First-principles data

Compound  Symmetry  System  Method  Remark  Result  experimental value
ThCr2Si2-type BaPd2As2  I4/mmm  Sr substituting for Ba, 1 in 5  PET-MAD-S 1.6 (machine-learned potential)  -  substitution energy 0.00 eV  -
matlockite-type BiOCl  -  2D slab, layer count 1  SevenNet-0+D3(BJ) (machine-learned potential)  -  energy of cleavage 0.42 J/m^2  -
Na₃AgIn₂  No. 227  neutral Ag vacancy, 24-atom supercell  r2SCAN  -  mean radial displacement of the defect's first coordination shell (positive outward) -0.031 Å; displacement d_max of the most displaced host atom 0.054 Å  -
B1 AlN  -  Si at the Al position, 1-in-16 replacement  optB86b-vdW  doubtful: the moment doesn't fit the electron count, so bands are partly filled on this k-mesh  total spin magnetic moment of the cell 0.573 μ_B; highest spin moment of any atom 0.188 μ_B  -
In₂AsP  No. 156  -  r²SCAN+rVV10  -  Voigt–Reuss–Hill shear modulus 30.57 GPa; Young's modulus (Voigt–Reuss–Hill average) 79.28 GPa; C11 109.2 GPa; C12 48.24 GPa; C13 35.52 GPa; C33 128.2 GPa  -
LiBO₂(010)  No. 14  4.4 Å thin film  r2SCAN  doubtful: the cell's symmetry or starting geometry may have kept it from a lower structure  electron affinity (EA) 1.70 eV  -
NiFe(101̄0)  No. 166  5.8 Å thin film  MACE-MPA-0 (machine-learned potential)  -  γ_surf 2.31 J/m^2  -
BiSbSeTe₂  No. 160  -  PET-MAD-S 1.6+D3(BJ) (machine-learned potential)  -  volume per atom 31.7 A^3/atom  -
VMn(110)  No. 221  4.0 Å thin film  LDA (VWN)  doubtful  N(E) within ~0.2 eV of E_F 1.299 states/eV per atom  -
Ga₃AlAs₂P₂  No. 1  Pb at the Ga position (site 3 of 3), 1-in-12 replacement  PBE  doubtful: the moment doesn't fit the electron count, so bands are partly filled on this k-mesh  total spin magnetic moment of the cell 0.553 μ_B; highest spin moment of any atom 0.049 μ_B  -
SnPtS₂Se₂  No. 6  -  PET-OMat-S+D3(BJ) (machine-learned potential)  -  volume per atom 21.1 A^3/atom  -
NbReSi4  C2/m  (100) surface, 11.9 Å film  PBEsol  -  N(E) within ~0.2 eV of E_F 0.473 states/eV per atom  -
LaSiGeTaO₈(100)  No. 119  10.4 Å thin film  HSE06@PBE  -  electron affinity (EA) 3.60 eV  -
Si₃Ge₂Sn(100)  No. 44  d_slab = 6.1 Å, hydrogen termination  HSE06  -  computed bandgap 1.79 eV  -
HfPtS₂Te₂  No. 6  2D slab, layer count 1  SevenNet-l3i5 (machine-learned potential)  doubtful: it includes the strain energy of another functional's geometry  heat of formation -0.74 eV/atom  -
zinc-blende InSb  F-43m  (110) surface, 7.0 Å film  HSE06  -  IP 4.97 eV  ionisation energy = 4.77 eV (single crystal, (110) face, photoelectric threshold)